Calculated properties

- Fe3Co4Al(1 0 0) surface (P4/mmm), slab: large: RPBE adsorption energy of SH by RPBE -1.31 eV